PBEsol at r2SCAN's lattice predicts that the N-O pair (N<sub>Si</sub>–O<sub>i</sub>) in elemental silicon (charge -1, C1 symmetry, local vibrational mode: the 2nd highest of 4) has a harmonic frequency calculated in the 64-atom host supercell with one k-point of 748 1/cm.
rev-vdW-DF2 gives the band of the O-H stretch of OH bonded to Si (2 modes per cell) at the reacting site before the step O-H* + SiMe3(NMe2) → O-SiMe2(NMe2)* + CH4 on amorphous SiO2 with 4.1 OH per nm² (1.5 nm² cell) (remark: such values missed their lab check in r2SCAN+rVV10; one small patch, and a learned potential made the glass) an intensity-weighted mean harmonic frequency of 3716 1/cm.